First-principles data

Calculations on gaseous TaCl5(PH3) (name: pentachloro(phosphine)tantalum) with ωB97M-V//ωB97X-D3(BJ) (remark: not checked against measurements; DFT may falsely share the charge between the ion's pieces) yield an AIE (cation is a loosely bound fragment complex) of 9.41 eV. Calculations on gaseous C2HF3 (name: trifluoroethylene) with r2SCAN-D4//ωB97X-D3(BJ) yield an adiabatic ionization energy of 9.64 eV. With CCSD(T)//ωB97X-D3(BJ), we obtain for gaseous SnF2(NH2) (name: amidodifluorotin) (remark: not checked against measurements; a structure keeps a stray imaginary mode) an adiabatic ionization energy of 8.75 eV. Calculations on gaseous GeCl(OtBu) (name: (tert-butoxo)chlorogermanium) with ωB97M-V//ωB97X-D3(BJ) (remark: not checked against measurements) yield an adiabatic ionization energy of 9.26 eV. Calculations on gaseous WF2Cl (name: chlorodifluorotungsten) with B2GP-PLYP-D3(BJ)//ωB97X-D3(BJ) (remark: not checked against measurements; a ground state's spin is unsure) yield an adiabatic ionization energy of 8.33 eV. With B2GP-PLYP-D3(BJ)//ωB97X-D3(BJ), we obtain for gaseous CF3SF5 (name: trifluoromethylsulfur pentafluoride) (remark: not checked against measurements) an AIE (cation is a loosely bound fragment complex) of 10.28 eV and a VDE of the anion of 3.86 eV. Calculations on gaseous Ga(NEt2) (name: (diethylamido)gallium) with r2SCAN-D4//ωB97X-D3(BJ) (remark: not checked against measurements) yield an adiabatic ionization energy of 7.14 eV. With PBE0-D3(BJ)//ωB97X-D3(BJ), we obtain for gaseous AgCl (name: silver monochloride) (remark: not checked against measurements) an adiabatic ionization energy of 9.89 eV, an EA_vert of 1.46 eV, an electron affinity (adiabatic) of 1.55 eV and a VDE of the anion of 1.68 eV. With PBE0-D3(BJ)//ωB97X-D3(BJ), we obtain for gaseous NiCl2(NHMe2) (name: dichloro(dimethylamine)nickel) (remark: not checked against measurements; a ground state's spin is unsure) an AIE (cation is a loosely bound fragment complex) of 9.17 eV. Calculations on gaseous CClI2 (name: chlorodiiodomethyl radical) with PBE0-D3(BJ)//ωB97X-D3(BJ) yield an adiabatic ionization energy of 7.64 eV. With CCSD(T)//ωB97X-D3(BJ), we obtain for gaseous IrMeCl2 (name: dichloro(methyl)iridium) (remark: not checked against measurements; a ground state's spin is unsure) an adiabatic ionization energy of 9.37 eV. With B2GP-PLYP-D3(BJ)//ωB97X-D3(BJ), we obtain for gaseous NiCl2(SMe2) (name: dichloro(dimethyl sulfide)nickel) (remark: not checked against measurements; a ground state's spin is unsure) an adiabatic ionization energy of 9.45 eV. With CCSD(T)//ωB97X-D3(BJ), we obtain for gaseous SiClBrI2 (name: bromochlorodiiodosilane) (remark: not checked against measurements) an adiabatic IE with rearrangement upon ionization of 9.42 eV, an EA_vert of 0.31 eV, an electron affinity (adiabatic) of 1.53 eV and a VDE of the anion of 2.62 eV. With ωB97M-V//ωB97X-D3(BJ), we obtain for gaseous SiMe2(OCH2CF3) (name: dimethyl(2,2,2-trifluoroethoxo)silicon) (remark: not checked against measurements) an adiabatic IE with rearrangement upon ionization of 5.79 eV. Calculations on gaseous FeI2(CO)3 (name: tricarbonyldiiodoiron) with PBE0-D3(BJ)//ωB97X-D3(BJ) (remark: not checked against measurements; a ground state's spin is unsure; lacks the spin-orbit correction) yield an adiabatic IE with rearrangement upon ionization of 8.62 eV. With B2GP-PLYP-D3(BJ)//ωB97X-D3(BJ), we obtain for gaseous SiFBrI (name: bromofluoroiodosilyl radical) an adiabatic ionization energy of 7.68 eV.